compound, case, theory, remark, stable charge across the gap of 4H-SiC [e]
Al on Si's site with added H near the interface of nitrided SiO2 on the polar faces of 4H-SiC, "3.1 Å into the 4H-SiC from interface 1, the Si face, (0001), of 4H-SiC against nitrided SiO2", r²SCAN, one site in one model; shallow levels aren't counted, 0.00